DFT results

We ran r²SCAN on a neutral V_Ru center in cubic Sn3RuLa (Pm-3n) (in the ruthenium-rich limit) and found that its ΔE_f is 1.3 eV.